Computed values

Ba2SrMg3O6 in C2 by WC (remark: doubtful) => hole mass (harmonic mean over directions) 3.089 m_e
V3Cr4W in Im-3m, #229 by mBEEF => calculated band gap 0.00 eV